First-principles data

A Ni–vacancy defect pair (NiTa–VTa) in theta-TaN (P6̄m2) (in the lowest-energy configuration along its migration path) was studied in RPBE (remark: a rival form or path lies close; not checked against measurements), where its trace of the relaxation volume tensor equals -3.8 Å^3.

Within r²SCAN+rVV10, a surface Ga atom (bonded to 3 O, and to N of the adsorbate; level with the adsorbate-free surface's top heavy atom) beside intact adsorbed SiMe3(NMe2) on bare β-Ga2O3(010) (coverage 0.73 per nm²) (remark: the surface is metastable, as it has a lower form) is found to have a minimum bond distance r_min(Ga–O) of 1.77 Å, a max. Ga-O bond distance of 1.87 Å and a Ga–N bond length to the adsorbate of 2.06 Å.

Within r²SCAN ΔSCF on HSE06 geometries, an N atom (bonded to 1 B at 1.51 Å and 2 Si at 1.74 to 1.77 Å; bonded to the added B; 2.8 Å into the amorphous Si4O5N2 from the interface) at a Si dangling bond (backed by two N and one O) with B in place of the Si (charge 0; 4.0 Å into the amorphous Si4O5N2 from the interface) in a stack of Si(001)–Si₄O₅N₂ interface (remark: atoms' shifts narrowly missed their lab check; one small model of the interface) is found to have an EB(N 1s, with defect) − EB(N 1s, same atom without defect) of 0.22 eV.

A Ga atom (neighbours O at 1.82, 1.85 and 1.86 Å; H at 1.56 Å; nearest metal Ga at 3.01 Å; 1.56 Å from the defect) at an O vacancy holding two H (charge +2; as one H on metal and a hydroxyl; the missing O was bonded to 2 In and 2 Ga; nearest metals Ga at 1.8 Å, In at 2.4 Å, Ga at 2.4 Å, In at 2.4 Å and Ga at 3.4 Å) in amorphous indium-gallium oxide (3:1 In:Ga) was studied in LAK ΔSCF on r²SCAN geometries (remark: not checked against measurements; a learned potential made the glass; without the cell's charged background, about 0.2 eV higher per unit of positive charge), where its Ga 2p XPS binding energy shift vs. the mean over Ga atoms in the defect-free film equals -0.18 eV.

O-substituted restructured clean β-Si₃N₄(0001) (2 N → 3 O, 5.3 per nm²) (A = 1.50 nm² per surface cell) was studied in RPBE//r²SCAN+rVV10 (remark: a rebuilt layer, which a real surface needn't reach; the slab may be too thin), where its shift of the vacuum level from the unmodified surface, relative to the potential deep in the slab equals 0.28 eV.

decomposition of adsorbed CF₃C(O)₂CC(CF₃)O to adsorbed CC(CF₃)O and adsorbed CF₃C(O)O on the Rh(100) surface was studied in optB88-vdW//rev-vdW-DF2 (remark: not checked against measurements), where its ΔE of reaction with adsorbates at infinite separation equals -0.62 eV.

A Zn atom (bonded to 4 O; 3.30 Å from the defect) at an O vacancy holding two H (charge 0; as two H on metals; the missing O was bonded to 2 Ga and 1 Zn; nearest metals Ga at 2.0 Å, Zn at 2.0 Å, Ga at 2.3 Å, Ga at 3.2 Å and Ga at 3.2 Å) in amorphous gallium-zinc oxide (2:1 Ga:Zn) was studied in LAK on r²SCAN geometries (remark: such values missed their lab check; a learned potential made the glass), where its ⁶⁷Zn quadrupolar coupling constant C_Q equals -21.1 MHz.

A Mg–P defect pair (MgSi–PC) in 4H-SiC (4H polytype, charge +1, spin 1, on the quasi-cubic site of C and the quasi-cubic site of Si, about Cs symmetry, nucleus: Si with 4 C at 1.86 to 1.92 Å, 1.89 Å from the atom with the most spin, mean of 2 alike) was studied in PBEsol on HSE06 geometries (remark: the isotropic part lacks core polarization), where its Si-29 contact hyperfine constant equals 7.91 MHz and its ²⁹Si anisotropic hyperfine parameter b (with A∥ = a + 2b) equals -0.51 MHz.

An O atom (bonded to 1 In, 1 Ga and 2 Zn; 3.46 Å from the defect) at interstitial H (charge -1; as H on metal; nearest metals Zn at 1.6 Å, Zn at 1.7 Å, Zn at 2.8 Å, Zn at 2.8 Å and Ga at 3.0 Å) in amorphous In-Ga-Zn-O (In:Ga:Zn = 2:1:3) was studied in DFT (r2SCAN) (remark: such values missed their lab check; a learned potential made the glass; usually not the lowest form at this charge), where its C_Q(¹⁷O) equals 1.59 MHz and its ηQ equals 0.58.

Within LAK with a full core hole on r²SCAN geometries, an O atom (neighbours Zn at 1.91 Å (which has 4 O), In at 2.06 Å (5 O), In at 2.16 Å (6 O)) in amorphous In-Ga-Zn-O (In:Ga:Zn = 5:1:6) (pristine, quenched model 7, 1 eV broadening, energies calibrated against the measured ZnO peak) (remark: not checked against measurements; a learned potential made the glass) is found to have a cross section at the 1st of 2 maxima in the O K-edge NEXAFS spectrum of 1.06 Mb and a cross section at the 2nd of 2 maxima in the O K-edge NEXAFS of 0.66 Mb.

The band of the Si-O stretch of O bonded to Mo and Si (mixed with the Mo-O stretch of O bonded to Mo and Si; one mode per cell) at the reacting site after the step O-MoOCl3* + H2S → O-MoOCl2(SH)* + HCl (earlier: MoOCl4 binds at O-H and loses Cl as HCl) on hydroxylated α-cristobalite SiO₂(101) (single silanols, 4.9 OH/nm²) (A_cell = 1.6 nm²) was studied in DFT (PBEsol) (remark: not checked against measurements; the product may have lower forms), where its infrared intensity I⊥ (per cell, field perpendicular to the surface plane) equals 420 km/mol.

Within DD-r²SCAN + one-dimensional multiphonon theory with HSE06 coupling, the Y vacancy (VY) in C-type Y₂O₃ (Y sublattice position coordinated by 6 O atoms, mean separation 2.28 Å, total spin magnetization 1 μB (charge state 0), 0 μB (charge state -1)) (remark: one charge is never the lowest (negative U); the host also self-traps holes; from an extrapolated curve; such values missed their lab check badly, and real capture can be far faster) is found to have a direct multiphonon hole capture cross-section at 300 K, charge state -1 of 2.7e-16 cm².